DFT results

Within RPA@r²SCAN, the Hf-Ir compound HfIr$_{2}$ (Cmmm) is found to have a formation energy from the elements of -0.89 eV/atom. KRb₃Sr₄Bi₃As (#107) was studied in DFT-HSE06, where its formation energy from the elements equals -0.80 eV/atom. Within DFT-r2SCAN, HgZn$_{3}$S$_{3}$Se (R3m) is found to have a formation energy from the elements of -0.75 eV/atom. Within DFT-r2SCAN, Cd$_{5}$S$_{2}$Se$_{2}$Te (R3m) is found to have a formation energy from the elements of -0.72 eV/atom. In$_{2}$GaAsSb$_{2}$ (I$\bar{4}$m2) was studied in r²SCAN+SOC, where its formation energy from the elements equals -0.27 eV/atom. Within DFT (LDA), PNO$_{2}$H$_{6}$ (C2/m) is found to have a formation energy from the elements of 0.16 eV/atom. Experiment gives PNO2H6 (Cmme) a formation enthalpy of -180 kcal/mol (298 K). SnZn$_{4}$Se$_{4}$Te (R3m) was studied in rVV10, where its formation energy from the elements equals -0.40 eV/atom. Na4SrAs2 (R-3m) was studied in MACE-MPA-0 (machine-learned potential), where its formation energy from the elements equals -0.57 eV/atom. Within DFT-PBEsol, Rb2SnH6 (P-3m1) is found to have a formation energy from the elements of -0.04 eV/atom. the titanium niobium aluminum carbide Ti$_{3}$Nb$_{3}$Al$_{2}$C$_{4}$ (P$\bar{3}$m1) was studied in optB86b-vdW, where its formation energy from the elements equals -0.72 eV/atom. Pb$_{2}$Sn$_{2}$Te$_{2}$SSe (Cm) was studied in DFT-r2SCAN, where its formation energy from the elements equals -0.44 eV/atom. Zr2ZnC (P63/mmc) was studied in SevenNet-0 (machine-learned potential), where its formation energy from the elements equals -0.60 eV/atom. Within rSCAN, Mg$_{2}$GeO$_{4}$ (Fd$\bar{3}$m) is found to have a formation energy from the elements of -2.63 eV/atom. the La-Y-Pt compound LaYPt$_{2}$ (Amm2) was studied in WC (remark: doubtful: it includes the strain energy of another functional's geometry), where its formation energy from the elements equals -1.16 eV/atom. the rubidium silver aluminum bromide Rb$_{2}$AgAlBr$_{6}$ (Fm$\bar{3}$m) was studied in DFT-r2SCAN, where its formation energy from the elements equals -1.51 eV/atom. Within DFT-HSE06, Ba2GaBiO6 (Fm-3m) is found to have a formation energy from the elements of -2.01 eV/atom.